DFT results

r2SCAN run on EuNiGe3 (space group I4mm, No. 107), (100) surface, 6.4 Å film finished: density of states within about 0.2 eV of the Fermi energy = 0.688 states/eV per atom, spin polarization near the Fermi level = 36.30 %, max. atomic spin moment ms = 6.851 μB
PBEsol run on UCuO4 (space group P21/c), (010) surface, 9.9 Å film finished: density of states within about 0.2 eV of the Fermi energy = 0.604 states/eV per atom
HSEsol run on Li3YAs2 (space group P-3m1), (10-10) surface, 10.9 Å film finished: computed Eg = 0.7 eV
r2SCAN+rVV10 run on Al6C3N2 (space group R-3m, No. 166), Co atom occupying an Al lattice site (next to 3 C), 1 in 18 (remark: doubtful: the moment doesn't fit the electron count, so bands are partly filled on this k-mesh) finished: total magnetization of the cell = 1.625 μB, max. atomic spin moment ms = 1.366 μB
r2SCANh run on RbKCuAuCl2Br4 (space group I-4m2, No. 119) (remark: doubtful: it includes the strain energy of another functional's geometry) finished: mixing energy relative to Rb2CuAuCl2Br4 and K2CuAuCl2Br4 in the I4/mmm structure = 0.053 meV/atom
HSE12 run on InGa3AlP5 (space group Cm, No. 8), (010) surface, 3.9 Å film finished: computed Eg = 2.9 eV
vdW-DF run on W2Mo5 (space group I4/mmm), neutral W-on-Mo antisite (next to 8 W), 35-atom cell, W-rich (remark: doubtful: it includes the strain energy of another functional's geometry) finished: E_f = 0.1 eV
optB86b-vdW run on Ti2RhSi2 (space group P4/mbm, No. 127), (100) surface, 6.1 Å film finished: density of states within about 0.2 eV of the Fermi energy = 0.839 states/eV per atom
PBEsol run on NiAs-type zirconium monotelluride (space group P63/mmc, No. 194) finished: density of states within about 0.4 eV of the Fermi energy = 0.416 states/eV per atom, modulus of rigidity (Hill average) = 66.20 GPa, Young's modulus (Voigt–Reuss–Hill average) = 164.2 GPa, elastic stiffness c11 = 145.5 GPa, elastic stiffness c12 = 65.29 GPa, elastic stiffness c13 = 85.35 GPa
PBEsol run on PdCu4Zn5, (110) film, about 8 Å thick finished: unit cell dimension a = 4.170 angstrom, unit-cell edge length b = 14.49 angstrom, mean nearest-neighbor separation = 2.528 angstrom, thickness excluding van der Waals radii = 6.935 angstrom
LDA run on Al6N2P3As (space group Cm), neutral Li interstitial, 36-atom cell, from the pure elements (remark: doubtful: it includes the strain energy of another functional's geometry) finished: E_f = 0.2 eV
r2SCAN+SOC run on Pt3AuSb8 (space group R-3, No. 148) (remark: doubtful: it includes the strain energy of another functional's geometry) finished: formation energy from the elements = -0.4 eV per atom
LDA run on CuAl2Se4 (space group P-42m, No. 111), neutral vacant Al site, 28-atom cell, from the pure elements finished: E_f = 3.3 eV
r2SCAN+SOC run on V7Pt (space group I4/mmm, No. 139), (100) surface, 8.4 Å film finished: computed Eg = 0.0 eV
r2SCAN+D3(BJ) run on PtAu4Ag (space group Cmmm, No. 65) finished: density of states within about 0.4 eV of the Fermi energy = 0.276 states/eV per atom
rVV10 run on GaGeSe (space group R-3m, No. 166), sheet, 1 layer finished: valence band maximum below the vacuum level = 5.2 eV
r2SCAN+D3(BJ)+SOC run on Mg5LaAg4 (space group P4/mmm, No. 123) (remark: doubtful: it includes the strain energy of another functional's geometry) finished: formation energy from the elements = -0.2 eV per atom
HSE06 run on Zr8Ga4B3C (space group R-3m, No. 166) finished: density of states within about 0.4 eV of the Fermi energy = 0.416 states/eV per atom
PBEsol run on silver zinc phosphate (AgZnPO4) (space group I-4, No. 82) finished: static εr = 7
PBEsol+DMFT run on Hf5ZrC3N3 (space group P3m1, No. 156), Ti atom occupying a Hf lattice site (site 3 of 5), 1 in 15 finished: largest persistent d-electron local moment in the paramagnet = 0.060 μB, largest instantaneous d-shell magnetic moment = 1.497 μB
PET-OMat-S (machine-learned potential) run on MgLaSn (space group I4/mmm, No. 139) finished: V/N = 29 A^3/atom
r2SCAN run on B4As3P (space group P-43m, No. 215) finished: direction-averaged hole mass mh (harmonic mean) = 0.237 m0, modulus of rigidity (Hill average) = 145.3 GPa, Young's modulus (Voigt–Reuss–Hill average) = 329.0 GPa, largest normal-mode wavenumber at the simulation cell's Brillouin-zone center = 758.6 1/cm, mixing energy relative to BP and BAs in the F-43m structure = 11.49 meV/atom, ν (Hill average) = 0.133
MACE-MPA-0 (machine-learned potential) run on Pt3AgO6 (space group Cmmm, No. 65) finished: B0 = 165 GPa
HSE06 run on AgCuCdGeSe4 (space group I-4), Zn substituting for Ag, 1 in 4 finished: computed HOMO-LUMO gap = 0.000 eV